Calculated properties

| Formula | Case | Theory | Remark | Result |
|---|---|---|---|---|
| freestanding (-111)-oriented monoclinic ZrO₂ (P21/c) thin film with a thickness of 8 cation layers | H₂O coverage of 4 per 44 Å² on each side | one-shot HSE06 on r2SCAN+rVV10 orbitals and geometries | this method missed its lab check; some molecules are loosely bound and turn easily; sensitive to the arrangement of H; the k-mesh can miss a band edge | ionisation energy (from the bulk band edge, face with the higher vacuum level) 6.36 eV; ionisation energy (from the bulk band edge, face with the lower vacuum level) 6.31 eV |
| free-standing (101) slab of polar orthorhombic (Pca21) Hf₀.₅Zr₀.₅O₂ with 8 cation layers | P ∥ c, alternating Hf/Zr planes, 3 H₂O(ads) per face and 1 H⁺ moved (P+ face → P− face) per 37 Å² | one-shot HSE06 on r2SCAN+rVV10 orbitals and geometries | this method missed its lab check; some molecules are loosely bound and turn easily; sensitive to the arrangement of H; the k-mesh can miss a band edge | ionisation energy (from the bulk band edge, polarization's positive face) 6.27 eV; ionisation energy (from the bulk band edge, polarization's negative face) 6.68 eV |
| substrate-free HfO₂ film 4 cation layers thick, cut parallel to the (010) plane of the antipolar Pbca crystal | hkl relative to a 10.0 Å × 5.2 Å × 5.0 Å cell, unpassivated | one-shot HSE06 on r2SCAN+rVV10 orbitals and geometries | not checked against measurements; it may have no barrier to the lower form; only metastable; the k-mesh can miss a band edge | ionisation energy (mean of both faces) 9.10 eV; electron affinity (mean of both faces) 3.76 eV; calculated band gap (counting any surface states) 5.34 eV |